When substitutional Ga on the Cu site (Ga_{Cu}) in infinite-layer SrCuO2 (1 in every 8 substituted) is calculated with DFT (r2SCAN), the length of lattice vector a is 3.929 Å, the c-axis length is 3.435 Å, the average bond length at the dopant site (4 nearest neighbors) is 1.916 Å and the ΔV_atom/V_atom is 0.782 %.

When Si substituting for In in In2Al2AsSb3 [C2] (1 in 8) is calculated with DFT (r2SCAN), the length of lattice vector a is 8.751 Å, the b-axis length is 12.39 Å, the c-axis length is 6.228 Å, the average bond length at the dopant site (4 nearest neighbors) is 2.590 Å and the ΔV_atom/V_atom is -0.964 %.